DFT results

Task: estimate the hybrid DFT (HSE06) result for Zn₂PtO₄ (Cm).
Answer: theoretical band gap 2.91 eV

Task: estimate the DFT (r2SCAN) result for Zr₇TaNi₈As₈ (Pm).
Answer: theoretical band gap 0.00 eV

Task: estimate the r²SCAN+U+rVV10 result for CuMoO₄ (C2/m).
Answer: density 4.91 g/cm³ and energy above competing phases 61 meV/atom

Q: What does DFT (r2SCAN) give for TlAlW₂O₈ (P-3m1)?
A: The volume is 16.6 Å³/atom.

Task: estimate the r²SCAN+U result for WAs₂O₇ (P2₁).
Answer: energy of formation -1.68 eV/atom

Task: estimate the DFT (r2SCAN) result for Ga₂Al₇(1 1 0) surface (Immm).
Answer: work function 4.35 eV

Task: estimate the r²SCAN+rVV10 result for BaW2O7 (P-3).
Answer: net moment 0.00 μB/atom

Q: What does DFT-LDA give for ZnIn₆Al₂SnN₁₀ (P1) (compare: mixture)?
A: The volume in LDA is 13.53 Å³ per atom and the formation energy in LDA is -0.453 eV per atom.

Q: What does DFT (r2SCAN) give for LiPa₃O₈ (I4/mmm)?
A: The hole self-trapping energy is 0.19 eV and the depth of the self-trapped hole's level is 0.66 eV.

Q: What does hybrid DFT (HSE06) give for Li4ZnGa2SnO8 (P43212)?
A: The theoretical band gap with spin-orbit coupling is 5.00 eV.

Q: What does hybrid DFT (HSE06) give for Ag₃PTe₄ (Pmn2₁)?
A: The complexity factor of the holes in HSE06 is 1.0, the hole mass in HSE06, in the lightest direction is 0.14 mₑ, the hole mass in HSE06, in the heaviest direction is 0.75 mₑ, the least vertical distance from the holes' band to the next, near its edge, in HSE06 is 0.19 eV, the assured complexity factor of the holes in HSE06 is 1.0 and the assured density-of-states mass of the holes in HSE06 is 0.29 mₑ.

Q: What does r²SCAN+rVV10 give for SeO2 (Pbcm)?
A: The density is 4.40 g/cm³ and the cohesive energy is 3.52 eV/atom.
In experiments on SeO2 (selenolite, tetragonal, P42/mbc), the density is 4.161 g/cm³ (299 K, X-ray diffraction).

Q: What does r²SCAN+rVV10 give for Pt₂SnO₆ (P-31m)?
A: The density is 9.28 g/cm³, the energy above competing phases is 118 meV/atom and the cohesive energy is 4.63 eV/atom.

Task: estimate the HSE06+D3 result for RbAgTe (P4/nmm).
Answer: theoretical band gap 1.73 eV

Task: estimate the r²SCAN+rVV10 result for SrZrSb (P4/nmm).
Answer: bulk modulus 56 GPa

Task: estimate the r²SCAN+rVV10 result for Ba₃SnSi₃Se(11-26) surface (R3c) (remark: perhaps lowered by a distortion).
Answer: surface energy 0.61 J/m2

Task: estimate the DFT (r2SCAN) result for Rh₃Pt₈Ge (P-3m1).
Answer: bulk modulus 256 GPa

Task: estimate the DFT (r2SCAN) result for Sc2TaC2H2 (R-3m).
Answer: energy of formation -0.83 eV/atom

Q: What does DFT (r2SCAN) give for Na₃Er₂IrS₆(0 0 1) surface (C2/m)?
A: The surface energy is 0.65 J/m2.

Task: estimate the the study of doping limits (r²SCAN, against HSE06's band edges) result for Cs₃La₄AgTe₈ (R3m).
Answer: n-type doping limit below the conduction-band bottom 0.79 eV

Task: estimate the DFT (r2SCAN) result for TlSr₂MoReTcO₁₂ (P2/c).
Answer: volume 15.7 Å³/atom

Task: estimate the DFT (r2SCAN) result for Co₂WAl (Fm-3m).
Answer: volume 12.6 Å³/atom

Q: What does DFT (r2SCAN) give for ordered CuAlTe₀.₅S₁.₅ (C2)?
A: The net moment is 0.00 μB/atom.

Q: What does DFT (r2SCAN) give for Sr2LaAl2O7 (I4/mmm) (remark: the magnetic order is undecided)?
A: The net moment is 0.08 μB/atom.